First-principles data

- Zr5N3 [C2/c]: r2SCAN volume 15 Å³ per atom
- (NO2)8Pt(AsF6)7F6 [P-1]: r2SCAN+rVV10 formation energy -1.6 eV atom⁻¹